WPtS4 (I-4)
functional: GGA-PBE
mean density of states in a window of roughly ±0.2 eV centred on E_F: 0.481 states/eV per atom

Hf3P2S3 (P-62m), on the lattice of Hf3As2S3
functional: GGA-PBE
mean density of states in a window of roughly ±0.2 eV centred on E_F: 0.149 states/eV per atom

NbC (P63/mmc)
functional: PW91
mean density of states in a window of roughly ±0.2 eV centred on E_F: 0.460 states/eV per atom
⟨v_F⟩: 5.807 10⁵ m/s

BaPt3O6 (Cmmm)
functional: GGA-PBEsol
mean density of states in a window of roughly ±0.2 eV centred on E_F: 0.304 states/eV per atom

PbVO2Se (P4/mmm)
functional: LDA
mean density of states in a window of roughly ±0.2 eV centred on E_F: 0.418 states/eV per atom
near-E_F spin polarization: 64.22 %
maximum local spin moment: 1.156 Bohr magnetons

La3Ni2B2N3 (I4/mmm)
functional: LDA
mean density of states in a window of roughly ±0.2 eV centred on E_F: 0.373 states/eV per atom

VZn2Al (P4/mmm)
functional: LDA
mean density of states in a window of roughly ±0.2 eV centred on E_F: 0.317 states/eV per atom
⟨v_F⟩: 4.580 10⁵ m/s
arithmetic mean of the Voigt and Reuss shear moduli: 93.52 GPa
E_Hill: 231.0 GPa
second-order elastic constant C11: 252.5 GPa
second-order elastic constant C12: 88.04 GPa

L12 PdPt3, +1.2% shear strain between [110] and [001]
functional: r²SCAN
mean density of states in a window of roughly ±0.2 eV centred on E_F: 1.730 states/eV per atom
E(ε) − E(0): 0.492 meV atom⁻¹
τ_shear: 0.865 GPa